At the LAK + Landauer transport level, Ni at the Σ7 (21-30) symmetric tilt boundary about [0001] in hcp Ru (substitutional solute on the Ru site, 1.64 atoms nm⁻²) (remark: the same calculation in r2SCAN missed its lab check on pure metals' clean boundaries; may not be converged) shows an added area-specific resistance vs. the undoped boundary of -0.005 fΩ m², a RA product of 0.574 fΩ m², a mean electron reflectivity of 45.7 % and a Landauer–Büttiker conductance per unit area of 0.7969 ×10¹⁵ S/m².
At the LAK + Landauer transport level, Si substituting for Al at the Σ11 (113)[1-10] symmetric tilt grain boundary in L12 Al3Sc (0.9 solute atoms per nm²) (remark: the same calculation in r2SCAN missed its lab check on pure metals' clean boundaries; may not be converged) shows an added area-specific resistance vs. the undoped boundary of -0.020 fΩ m², a RA product of 1.76 fΩ m², a mean electron reflectivity of 50.1 % and a Landauer–Büttiker conductance per unit area of 0.2848 ×10¹⁵ S/m².
According to LAK + Landauer transport, Cl at the Σ3(112)[1-10] symmetric tilt GB in fcc Rh (substitutional solute on the Rh site, 2.83 atoms nm⁻²) (remark: the same calculation in r2SCAN missed its lab check on pure metals' clean boundaries; may not be converged) has an added area-specific resistance vs. the undoped boundary of 0.141 fΩ m², a RA product of 0.488 fΩ m², a mean electron reflectivity of 53.2 % and a Landauer–Büttiker conductance per unit area of 1.090 ×10¹⁵ S/m².
At the LAK + Landauer transport level, the C54 TiSi2 (113) twin boundary with interstitial boron (1.4 solute atoms per nm², with a the shortest axis and c the longest) (remark: the same calculation in r2SCAN missed its lab check on pure metals' clean boundaries; may not be converged) shows an added area-specific resistance vs. the undoped boundary of 0.070 fΩ m², a RA product of 1.73 fΩ m², a mean electron reflectivity of 51.1 % and a Landauer–Büttiker conductance per unit area of 0.2957 ×10¹⁵ S/m².
According to r2SCAN + Landauer transport, O at the Σ13 (320)[001] symmetric tilt grain boundary in fcc Cu (interstitial, 1.45 solute atoms per nm²) (remark: this method missed its lab check on pure metals' clean boundaries; may not be converged) has an added area-specific resistance vs. the undoped boundary of 0.164 fΩ m², a RA product of 0.282 fΩ m², a mean electron reflectivity of 24.7 % and a Landauer–Büttiker conductance per unit area of 0.8773 ×10¹⁵ S/m².
At the PBEsol + Landauer transport level, Si_Al substitution at the Σ3 (112)[1-10] STGB in CsCl-type RuAl (solute coverage of 2.29 nm⁻²) (remark: the same calculation in r2SCAN missed its lab check on pure metals' clean boundaries; the solute hardly binds there; the solute's site lies off the boundary plane; may not be converged) shows an added area-specific resistance vs. the undoped boundary of 0.021 fΩ m², a RA product of 0.643 fΩ m², a mean electron reflectivity of 46.8 % and a Landauer–Büttiker conductance per unit area of 0.7279 ×10¹⁵ S/m².
At the PBEsol + Landauer transport level, Co on the Cu site at the (101)[010] symmetric tilt grain boundary of θ-CuAl2 (solute coverage of 4.34 nm⁻²) (remark: the same calculation in r2SCAN missed its lab check on pure metals' clean boundaries; a lower structure of the clean boundary exists; may not be converged) shows an added area-specific resistance vs. the undoped boundary of 0.273 fΩ m², a RA product of 0.910 fΩ m², a mean electron reflectivity of 47.9 % and a Landauer–Büttiker conductance per unit area of 0.5267 ×10¹⁵ S/m².
At the r2SCAN + Landauer transport level, Si at the Σ11 (113)[1-10] symmetric tilt grain boundary in fcc Al (substitutional solute on the Al site, 1.08 atoms nm⁻²) (remark: this method missed its lab check on pure metals' clean boundaries; may not be converged) shows an added area-specific resistance vs. the undoped boundary of 0.002 fΩ m², a RA product of 0.349 fΩ m², a mean electron reflectivity of 33.4 % and a Landauer–Büttiker conductance per unit area of 0.9569 ×10¹⁵ S/m².
According to r2SCAN + Landauer transport, Sn at the Σ5 symmetric tilt GB in bcc Mo with boundary plane (310) and tilt axis [001] (substitutional solute on the Mo site, 3.19 atoms nm⁻²) (remark: this method missed its lab check on pure metals' clean boundaries; may not be converged) has an added area-specific resistance vs. the undoped boundary of 0.416 fΩ m², a RA product of 1.08 fΩ m², a mean electron reflectivity of 57.1 % and a Landauer–Büttiker conductance per unit area of 0.5266 ×10¹⁵ S/m².
At the r2SCAN + Landauer transport level, interstitial N at the Σ7 (321)[-111] symmetric tilt grain boundary in CsCl-type NiAl (solute coverage of 1.09 nm⁻²) (remark: this method missed its lab check on pure metals' clean boundaries; may not be converged) shows an added area-specific resistance vs. the undoped boundary of 0.143 fΩ m², a RA product of 0.882 fΩ m², a mean electron reflectivity of 47.9 % and a Landauer–Büttiker conductance per unit area of 0.5432 ×10¹⁵ S/m².
At the PBEsol + Landauer transport level, P segregated at the fcc Ir Σ5 (310)[001] symmetric tilt GB (solute in interstitial positions, 1.07 per nm² of boundary area) (remark: the same calculation in r2SCAN missed its lab check on pure metals' clean boundaries; may not be converged) shows an added area-specific resistance vs. the undoped boundary of -0.019 fΩ m², a RA product of 0.765 fΩ m², a mean electron reflectivity of 61.2 % and a Landauer–Büttiker conductance per unit area of 0.7992 ×10¹⁵ S/m².
At the PBEsol + Landauer transport level, Cu substituting for Co at the Σ5 (310)[001] symmetric tilt grain boundary in fluorite CoSi2 (solute coverage of 1.12 nm⁻²) (remark: the same calculation in r2SCAN missed its lab check on pure metals' clean boundaries; a lower structure may exist; may not be converged) shows an added area-specific resistance vs. the undoped boundary of 0.030 fΩ m², a RA product of 2.26 fΩ m², a mean electron reflectivity of 64.6 % and a Landauer–Büttiker conductance per unit area of 0.2860 ×10¹⁵ S/m².
According to r2SCAN + Landauer transport, interstitial O at the asymmetric 52.2° grain boundary (3 -4 0)/(2 -11 10) (Σ75) in bcc W (site ranked 15 of 117 from the most stable by a learned potential, 0.66 solute atoms per nm²) (remark: this method missed its lab check on pure metals' clean boundaries) has an added area-specific resistance vs. the undoped boundary of 0.006 fΩ m², a RA product of 1.63 fΩ m², an average reflection probability R for electrons incident from the (3 -4 0) grain of 56.9 %, an average reflection probability R for electrons incident from the (2 -11 10) grain of 57.3 % and a Landauer–Büttiker conductance per unit area of 0.3499 ×10¹⁵ S/m².